Computed values

Q: What does PBEsol on HSE06 geometries give for a defect pair of Hf at the Si position and interstitial Cu (Hf_Si–Cu_i) in alpha-quartz SiO2 (charge 0, spin 1/2, about C1 symmetry, nucleus: Cu with 2 O at 2.14 to 2.17 Å and 1 Hf at 2.61 Å, part of the defect and with the most spin) (remark: not checked against measurements; this charge is never the stable one)?
A: The quadrupole coupling eQVzz/h of ⁶³Cu is 9.66 MHz.